{"formula": "Hf₂P₃I₃", "sg": "Pm", "case": "nanosheet, 3 monolayers", "xc": "PBE+D3(BJ)", "remark": "doubtful: the cells may differ in a second way, such as a distortion that only some of them made, so their differences needn't come from the stated change", "nearest-neighbor distance averaged over all atoms [Å]": 2.630, "mean interlayer distance [Å]": 9.132}
{"formula": "Ag", "case": "(0001) thin film, approx. thickness 12 Å, Al instead of the outermost Ag", "xc": "PBEsol", "nearest-neighbor distance averaged over all atoms [Å]": 2.816, "out-of-plane distance between the outermost atoms [Å]": 9.288, "dNN between a substituted site and the rest of the film [Å]": 2.802}
{"formula": "PtPb₄(100) slab", "sg": "P4/nbm", "case": "13.4 Å thick layer", "xc": "PBEsol", "nearest-neighbor distance averaged over all atoms [Å]": 2.794, "film thickness (nucleus to nucleus) [Å]": 12.28, "shortest interatomic distance d_min [Å]": 2.714}
{"formula": "1T-SnSe₂", "sg": "P3̄m1", "case": "nanosheet, 4 monolayers", "xc": "PBE+D3(BJ)", "nearest-neighbor distance averaged over all atoms [Å]": 2.726, "out-of-plane distance between the outermost atoms [Å]": 21.27, "mean interlayer distance [Å]": 6.028}
{"formula": "C", "sg": "Fmmm", "case": "nanosheet, 3 monolayers", "xc": "rev-vdW-DF2", "nearest-neighbor distance averaged over all atoms [Å]": 1.423, "out-of-plane distance between the outermost atoms [Å]": 6.693, "mean interlayer distance [Å]": 3.346}
{"formula": "MgSnN₂(112̄0) slab", "sg": "P3m1", "case": "5.2 Å thick layer", "xc": "PBE", "nearest-neighbor distance averaged over all atoms [Å]": 2.021, "film thickness (nucleus to nucleus) [Å]": 3.499, "shortest interatomic distance d_min [Å]": 1.967}
{"formula": "CdHgZnTe₃(010) slab", "sg": "Imm2", "case": "4.6 Å thick layer", "xc": "PBE", "nearest-neighbor distance averaged over all atoms [Å]": 2.702, "film thickness (nucleus to nucleus) [Å]": 2.792, "shortest interatomic distance d_min [Å]": 2.595}
{"formula": "TiGaSb", "sg": "Fdd2", "case": "(100) surface, 5.3 Å film", "xc": "PBEsol", "nearest-neighbor distance averaged over all atoms [Å]": 2.600, "film thickness (nucleus to nucleus) [Å]": 3.615, "shortest interatomic distance d_min [Å]": 2.575}
{"formula": "ZrTaC₂(101̄0) slab", "sg": "R3̄m", "case": "4.6 Å thick layer", "xc": "PBEsol", "nearest-neighbor distance averaged over all atoms [Å]": 2.090, "film thickness (nucleus to nucleus) [Å]": 3.550, "shortest interatomic distance d_min [Å]": 1.996}
{"formula": "Au", "case": "(111) film, about 9 Å thick, with Mo for the outermost Au", "xc": "PBE", "nearest-neighbor distance averaged over all atoms [Å]": 2.724, "out-of-plane distance between the outermost atoms [Å]": 6.504, "dNN between a substituted site and the rest of the film [Å]": 2.765}
{"formula": "YAgIn(110) slab", "sg": "I4mm", "case": "7.4 Å thick layer", "xc": "PBE", "nearest-neighbor distance averaged over all atoms [Å]": 3.003, "film thickness (nucleus to nucleus) [Å]": 5.115, "shortest interatomic distance d_min [Å]": 2.909}
{"formula": "Sc₂Ni₂Sn(100) slab", "sg": "P4/mbm", "case": "7.0 Å thick layer", "xc": "PBEsol", "nearest-neighbor distance averaged over all atoms [Å]": 2.540, "film thickness (nucleus to nucleus) [Å]": 5.559, "shortest interatomic distance d_min [Å]": 2.451}